When BaRhSeO<sub>6</sub> [P312] is calculated with MACE-MPA-0 (machine-learned potential), the elastic stiffness coefficient c<sub>44</sub> is 27.41 GPa, the Poisson's ratio (Voigt–Reuss–Hill average) is 0.323, the longitudinal acoustic velocity (polycrystalline average) is 5.111 km s⁻¹, the shear sound speed (polycrystalline) is 2.616 km s⁻¹ and the elastic-constant Debye temperature T<sub>D</sub> is 354.7 K.
When V<sub>3</sub>GaC [Pm-3m] is calculated with PBEsol, the elastic stiffness coefficient c<sub>44</sub> is 41.95 GPa, the highest spin moment of any atom is 0.414 μB, the Poisson's ratio (Voigt–Reuss–Hill average) is 0.381, the longitudinal acoustic velocity (polycrystalline average) is 6.595 km s⁻¹, the shear sound speed (polycrystalline) is 2.890 km s⁻¹ and the elastic-constant Debye temperature T<sub>D</sub> is 421.9 K.
When Ca3NbAu4 [P4/mmm] is calculated with PET-MAD-S 1.6 (machine-learned potential), the elastic stiffness coefficient c<sub>44</sub> is 30.01 GPa and the Poisson's ratio (Voigt–Reuss–Hill average) is 0.364.
We ran PET-OMat-S (machine-learned potential) on In<sub>5</sub>Ga<sub>2</sub>AsSb<sub>6</sub> [R3m] and found that its elastic stiffness coefficient c<sub>44</sub> is 16.73 GPa, its Poisson's ratio (Voigt–Reuss–Hill average) is 0.284, its Vickers hardness H<sub>V</sub> from an empirical formula is 2.917 GPa, its longitudinal acoustic velocity (polycrystalline average) is 3.459 km s⁻¹, its shear sound speed (polycrystalline) is 1.900 km s⁻¹ and its elastic-constant Debye temperature T<sub>D</sub> is 195.3 K.
We ran MACE-MPA-0 (machine-learned potential) on MnCo<sub>2</sub>PtNi<sub>4</sub> [P4/mmm] and found that its elastic stiffness coefficient c<sub>44</sub> is 130.4 GPa, its Poisson's ratio (Voigt–Reuss–Hill average) is 0.283, its longitudinal acoustic velocity (polycrystalline average) is 5.534 km s⁻¹, its shear sound speed (polycrystalline) is 3.043 km s⁻¹ and its elastic-constant Debye temperature T<sub>D</sub> is 442.4 K.
We ran SevenNet-l3i5 (machine-learned potential) on SrCdS<sub>2</sub>O<sub>8</sub> [R-3] and found that its elastic stiffness coefficient c<sub>44</sub> is 24.92 GPa, its Poisson's ratio (Voigt–Reuss–Hill average) is 0.315, its longitudinal acoustic velocity (polycrystalline average) is 4.444 km s⁻¹, its shear sound speed (polycrystalline) is 2.309 km s⁻¹ and its elastic-constant Debye temperature T<sub>D</sub> is 325.6 K.
When Fe<sub>6</sub>Co<sub>2</sub>PdNi [P4mm] is calculated with MACE-MPA-0 (machine-learned potential), the elastic stiffness coefficient c<sub>44</sub> is 119.1 GPa, the Poisson's ratio (Voigt–Reuss–Hill average) is 0.326, the longitudinal acoustic velocity (polycrystalline average) is 5.828 km s⁻¹, the shear sound speed (polycrystalline) is 2.962 km s⁻¹ and the elastic-constant Debye temperature T<sub>D</sub> is 429.0 K.
When ordered Mg<sub>0.5</sub>Zn<sub>0.5</sub>SnO<sub>3</sub> [R3] is calculated with MACE-MPA-0 (machine-learned potential), the elastic stiffness coefficient c<sub>44</sub> is 75.53 GPa, the Poisson's ratio (Voigt–Reuss–Hill average) is 0.297, the longitudinal acoustic velocity (polycrystalline average) is 6.693 km s⁻¹, the shear sound speed (polycrystalline) is 3.597 km s⁻¹ and the elastic-constant Debye temperature T<sub>D</sub> is 528.0 K.